Simulation summary

Q: What does DFT-r2SCAN give for a neutral lead vacancy defect in Y2Au2Pb [P42/mnm] (Pb-rich) (remark: ends as Au on Pb's site beside a vacancy of Au)?
A: The energy of formation is 1.76 eV.

Q: What does DFT-HSE06 give for O vacancy in SrCa4O5 [C2/m] (site 2c at 0 0 0.5) (remark: further charges may be stable)?
A: The charge-state transition level (+/2+) referenced to the VBM is 2.31 eV, the charge-state transition level (+/2+) under the CBM is 2.85 eV, the charge-state transition level (0/+) referenced to the VBM is 3.86 eV and the charge-state transition level (0/+) under the CBM is 1.31 eV.